Computed values

| compound | symmetry | method | remark | ΔE_f [eV atom⁻¹] |
|---|---|---|---|---|
| zinc tin antimonide (ZnSnSb2) | I-42d, #122 | r²SCAN+SOC | doubtful: it includes the strain energy of another functional's geometry | -0.11 |